Compound, Case, Functional, Remark, Result
interstitial H in amorphous In-Ga oxide (In:Ga = 1:1), "180-atom sample no. 2, Fermi level at the conduction band minimum, against ½H2", HSE06, a learned potential made the glass; not checked against measurements, "formation energy at the most stable site in charge state +1 -1.12 eV; defect formation energy at the lowest-energy site (q = -1, only the hydride counted for q = -1) 1.02 eV"
an isolated pair of neutral He and Be atoms, "lowest electronic state found, relative to the separate atoms", scalar-relativistic LDA, not checked against measurements, pair potential V(r) at r = 0.6 Å 24.50 eV; pair potential V(r) at r = 0.7 Å 14.82 eV; pair potential V(r) at r = 0.8 Å 9.283 eV; pair potential V(r) at r = 0.9 Å 6.085 eV; pair potential V(r) at r = 1 Å 4.210 eV; pair potential V(r) at r = 1.1 Å 3.080 eV